We ran DFT (PBE) on cubic NbMn2Al [#225] and found that its theoretical band gap is 0.0 eV.
When orthorhombic HfSnSi2O8 [#42] is calculated with TPSS, the theoretical band gap is 3.8 eV.
We ran DFT (PBEsol) on the (010) surface of SiGe3 [Imm2] (13.1 Å film, hydrogen-capped) and found that its theoretical band gap is 0.3 eV.
When monoclinic Ga4AlP2N3 [#8] is calculated with DFT-LDA, the theoretical band gap is 0.0 eV.